First-principles data

Crystal, Symmetry, Case, Functional, Remark, Result
gas-phase ion-pair formation e⁻ + MnMe(CO)4 → MnMe(CO)3⁻ + CO⁺ + e⁻, -, -, B2GP-PLYP-D3(BJ)//ωB97X-D3(BJ), not checked against measurements; the double hybrid and the other functionals disagree; spin-contaminated, thermodynamic threshold (T = 0 K) 15.03 eV
"amorphous Si3N4, surface groups: 4.3 NH2/nm² + 4.3 NH/nm²", -, "reaction N-H* + MoCl5 → N-MoCl4* + HCl at a full inhibitor layer of butanoic acid (bound by nPrCOOH + NH2* → C4H7O2* + NH3; 4.3 per nm²), less one molecule per cell,, 1.16 nm² cell", r²SCAN+rVV10, "not checked against measurements; from a constrained structure, not a true saddle; its edge-sharing tetrahedra may be unusually reactive; one patch of a glass that a learned potential made; the slab has a lower form; the true top may be higher", "transition-state energy relative to the separated reactants 0.28 eV; activation energy from the adsorbed state 1.29 eV; ETS(inhibited) − ETS(uninhibited), each at its best site 1.28 eV"
isolated neutral O–Tc atom pair, -, "lowest electronic state found, the interaction energy over the bare nuclei's repulsion", scalar-relativistic r²SCAN, not checked against measurements, screening function Φ(R = 0.15 Å) 0.341; screening function Φ(R = 0.2 Å) 0.267; screening function Φ(R = 0.25 Å) 0.209; screening function Φ(R = 0.3 Å) 0.163; screening function Φ(R = 0.35 Å) 0.129; screening function Φ(R = 0.4 Å) 0.104
CoSi, #198, "interstitial O (O_{i}) diffusion, under 1 bar each of H2O and H2, as if the solution stayed dilute and no compound formed", RPBE + harmonic transition-state theory on rescaled r²SCAN geometries and vibrations, not checked against measurements, "log10 P (permeability in atoms/m/s, T = 100 °C) -41.9; log10 P (permeability in atoms/m/s, T = 400 °C) -14.3; log10 P (permeability in atoms/m/s, T = 800 °C) -1.3"
P substituting for Rh at the Σ5 (310)[001] symmetric tilt grain boundary in CsCl-type RhAl, -, one solute atom per 0.84 nm², GGA-PBEsol, not checked against measurements; the solute relaxes over 1 Å off that site, "minimum segregation energy over all sites, relative to a substitutional site in bulk RhAl (negative if bound) -2.35 eV"
NiAl(110) (clean surface), -, "surface Ni atom (bonded to 6 Al and 3 Ni, and to Ti of the adsorbate; 0.2 Å below the adsorbate-free surface's top heavy atom) beside intact adsorbed TiF4, coverage 1.08 per nm²", r²SCAN ΔSCF on r²SCAN+rVV10 geometries, "its lab check passed, but had no case like this", binding energy Eb of the nickel 2p3/2 level with respect to the Fermi energy after calibration to one experimental line 853.51 eV; binding energy offset of the nickel 2p3/2 photoemission peak from the substrate's own peak 0.63 eV; initial-state contribution to the substrate-referenced nickel 2p3/2 binding-energy shift 0.62 eV; Ni 2p3/2 core-level shift from the substrate line (final-state part only) 0.01 eV
NO adsorbed on an aluminum-terminated γ-TiAl(110) slab, -, -, r²SCAN+rVV10//rev-vdW-DF2, the same calculation in rev-vdW-DF2 missed its lab check; the slab's lower magnetic state isn't used, "binding energy to the surface (negative if bound) -3.88 eV; formation energy taking NH3(g), H2O(g) and H2(g) as reference states 0.58 eV"
decomposition of adsorbed HCN to adsorbed CN and adsorbed H on the nitrogen-terminated (10-11) face of ε-TaN, -, -, harmonic transition-state theory on optB88-vdW//rev-vdW-DF2, the same calculation in rev-vdW-DF2 missed its lab check on barriers, "log10 of the forward rate constant in s⁻¹ at 200 °C 3.6; log10 of the forward rate constant in s⁻¹ at 300 °C 5.3; log10 of the forward rate constant in s⁻¹ at 400 °C 6.5; log10 of the reverse rate coefficient in s⁻¹ per surface site at 300 °C, for unit coverages of the reacting species 4.0; log10 γ at 300 °C, γ = reaction probability per gas-surface collision 0.0"
gas-phase dissociative ionization e⁻ + BH2(NHtBu) → BH2 + NHtBu⁺ (rearranged) + 2 e⁻, -, -, ωB97M-V//ωB97X-D3(BJ), not checked against measurements, thermodynamic threshold (T = 0 K) 10.81 eV
gas-phase reaction SiI3OCH(CH3)2 → SiI2OCH(CH3)2 + I, -, -, a collision-limit estimate on PBE0-D3(BJ) with Lindemann falloff, not checked against measurements, "log k upper limit (base 10, k in s⁻¹) at 300 °C and 100 Pa N2 -8.3"
monoclinic HfO2, #14, "Br dopant on an O site (BrO), on the O site with 3 Hf neighbours at a mean 2.08 Å, net spin 1 μB at charge +4 and 0 μB at charge +3", HSE, it has rearranged away from the named sites; one charge is never the lowest (negative U); the host itself traps this carrier about as well, (3+/4+) charge transition level above the VBM 0.08 eV; (3+/4+) charge transition level below the CBM 5.63 eV
TaCl5 + AlI2 → TaCl4 + AlClI2 reaction with all species adsorbed on Al-terminated Al3Ta(110), -, -, harmonic transition-state theory on rev-vdW-DF2, this method missed its lab check on barriers, base-10 logarithm of the per-site forward rate constant in s⁻¹ at 200 °C and unit coverages 11.3; base-10 logarithm of the per-site forward rate constant in s⁻¹ at 300 °C and unit coverages 11.5; base-10 logarithm of the per-site forward rate constant in s⁻¹ at 400 °C and unit coverages 11.6